Calculated properties

one H2O molecule on free-standing pristine monolayer InSe by r²SCAN+rVV10 (remark: r2SCAN+rVV10 missed its lab check on the few such cases measured; bonds of the sheet break open; an electronic state is unsure) -> maximum energy along the penetration path relative to the in-pore well 0.77 eV
Si(110), with one H on each top Si atom, etch step I(g) → I (on its neighbour Si), with the surface's Si-Si parted (the first reaction of I• near the Si-Si chain bond of (*Si)(*SiH)2SiI), 1.25 nm² cell by r²SCAN+rVV10 -> Si-I separation at the saddle point (bond formed in the reaction) 2.87 Å, lower limit of the imaginary vibrational frequency at the transition state 129 1/cm
gas-phase dissociative electron attachment e⁻ + TiMe → Ti + CH3⁻ by CCSD(T)//ωB97X-D3(BJ) (remark: not checked against measurements; a ground state's spin is unsure) -> thermochemical threshold E_th(0 K) 1.94 eV
gas-phase dissociative ionization e⁻ + ZrCl(OMe) → Zr(OMe)⁺ + Cl + 2 e⁻ by CCSD(T)//ωB97X-D3(BJ) (remark: not checked against measurements; a ground state's spin is unsure) -> thermochemical threshold E_th(0 K) 11.12 eV
gas-phase dissociative ionization e⁻ + La(OMe) → La⁺ + OCH3 + 2 e⁻ by CCSD(T)//ωB97X-D3(BJ) (remark: not checked against measurements; an atom's spin-orbit lowering may be too small) -> thermochemical threshold E_th(0 K) 10.72 eV
a-InGaO (In:Ga = 1:1), O atom (bonded to 2 In and 1 Ga; 3.16 Å from the defect) at an O vacancy holding one H (charge +1; as H on metal; the missing O was bonded to 3 In; nearest metals In at 2.0 Å, In at 2.2 Å, In at 2.5 Å, Ga at 3.4 Å and In at 3.4 Å) by HSE06 on r²SCAN geometries (remark: such values missed their lab check; a learned potential made the glass; the sign means little, as η is near 1) -> ¹⁷O QCC (C_Q) 5.24 MHz
baddeleyite (ZrO2), Mg_Zr, charge -1, spin 1/2, about C1 symmetry, nucleus: Mg with 6 O at 2.02 to 2.23 Å, part of the defect, 2.18 Å from the atom with the most spin by PBEsol on HSE06 geometries (remark: this charge is never the stable one) -> C_Q(²⁵Mg) 4.12 MHz, Voronoi spin population of the atom -0.003 electrons
B2 TiRh (Pm-3m) by DFT (PBEsol) (remark: not checked against measurements; the phonons aren't converged; the lattice has imaginary phonons at 295 K in one or more functionals) -> ρ₀ × λ, isotropic constant electron mean free path 5.25 ×10⁻¹⁶ Ω m²
w-AlN with 25% of the cation sites occupied by Mg and 25% by Zr (dopants in fully substituted c-axis columns), supercell of Al24Mg12Zr12N48, σ_ij = 0 for all components by r²SCAN+rVV10 (remark: not checked against measurements) -> lattice parameter a 3.330 Å, c lattice parameter 4.987 Å
amorphous 1:1:2 indium-gallium-zinc oxide, O atom (bonded to 1 In and 2 Zn; 3.20 Å from the defect) at interstitial H (charge -1; as a hydroxyl; nearest metals Zn at 2.3 Å, In at 2.5 Å, In at 2.8 Å, Zn at 2.8 Å and Ga at 3.1 Å) by DFT (r2SCAN) (remark: not checked against measurements; a learned potential made the glass; it may ionize in a larger cell; metals trap two of the electrons, and in HSE06 such forms are almost never as stable as charge +1; includes a lasting rearrangement of the glass; without the cell's charged background, about 0.2 eV higher per unit of positive charge; with the core hole its sign may differ) -> initial-state ΔBE(O 1s) vs. the O mean in the defect-free film -0.40 eV, change in the atom's initial-state O 1s binding energy on introducing the defect -0.19 eV
Ru, Cd_Ru by DFT (PBEsol) (remark: this method missed its lab check) -> lowest principal value of the force dipole tensor (positive when it dilates the crystal) 8.7 eV, second-largest principal component of the elastic dipole tensor (positive if the defect expands the lattice) 8.7 eV, highest principal component of the elastic dipole tensor, P_max (positive for expansion of the host) 13.0 eV
InGaZnO4 (#10), O_i–Al_Zn pair, Ga and Zn ordered in rows, charge 0, spin 1/2, about C1 symmetry, nucleus: O with 1 Al at 1.82 Å, 1 Ga at 1.82 Å, 1 O at 2.05 Å and 1 Zn at 2.24 Å, part of the defect, 2.05 Å from the atom with the most spin by DD-PBE0 on HSE06 geometries (remark: this charge is never the stable one) -> isotropic part of the ¹⁷O hyperfine tensor -82.5 MHz, axial component of the ¹⁷O hyperfine tensor, (A∥ − A_iso)/2 -71.0 MHz, Voronoi spin population of the atom 0.427 electrons